compound  symmetry  functional  calculated band gap [eV]
Pt₃Pd  No. 221  HSE06 hybrid DFT  0.00
Rb₃Bi₃Te₂SSe₃  No. 8  HSE06 hybrid DFT  1.60